Computed values

CaPt3Al6 intermetallic (space group P21/m) was studied in r2SCAN meta-GGA, where its interband ε_2 at 3 eV equals 10 and its interband ε_2 at 5 eV equals 7.8.
the strontium nickel palladium silicide SrNiPdSi2 (space group I-4m2) was studied in r2SCAN meta-GGA, where its interband ε_2 at 0.5 eV equals 61, its interband ε_2 at 0.75 eV equals 30, its interband ε_2 at 1 eV equals 17, its interband ε_2 at 1.25 eV equals 12, its interband ε_2 at 1.5 eV equals 10 and its interband ε_2 at 2 eV equals 7.5.
Ti5Sn3P (space group P63/mcm) was studied in r2SCAN meta-GGA, where its interband ε_2 at 0.5 eV equals 47, its interband ε_2 at 0.75 eV equals 36, its interband ε_2 at 1 eV equals 31, its interband ε_2 at 1.25 eV equals 29, its interband ε_2 at 1.5 eV equals 28 and its interband ε_2 at 2 eV equals 17.
Within r2SCAN meta-GGA, YPt5Sn2 intermetallic (space group Immm) is found to have an interband ε_2 at 3 eV of 14 and an interband ε_2 at 5 eV of 7.9.